First-principles data

r2SCAN run on tetragonal Zr-Pd-Ga compound Zr₄PdGa (P4/mcc, #124), (101)-oriented surface finished: surface energy γ = 1.78 J/m^2
r2SCAN run on orthorhombic hafnium thallium nitride (Hf₄TlN₂) (Cmcm, #63), (110)-oriented surface finished: surface energy γ = 1.57 J/m^2